At the r2SCAN level, an In atom (neighbours O at 2.05, 2.09, 2.10 and 2.16 Å; H at 2.25 Å; nearest metal Ga at 3.23 Å; 2.25 Å from the defect) at an O vacancy holding one H (charge 0; as H on metal; the missing O was bonded to 2 In and 1 Ga; nearest metals Ga at 1.6 Å, In at 2.3 Å, In at 3.2 Å, Ga at 3.3 Å and In at 3.6 Å) in amorphous InGaZnO4 of low density (4.75 g/cm³) (remark: not checked against measurements; a learned potential made the glass; this method's Ga and In couplings were 30 to 70% too small in two measured radicals; the isotropic part lacks core polarization; this form is never the stable one in HSE06) shows an isotropic ¹¹⁵In hyperfine coupling of 318 MHz, a principal ¹¹⁵In hyperfine value (smallest in size) of 311 MHz, a principal ¹¹⁵In hyperfine value (middle in size) of 312 MHz and a principal ¹¹⁵In hyperfine value (largest in size) of 332 MHz.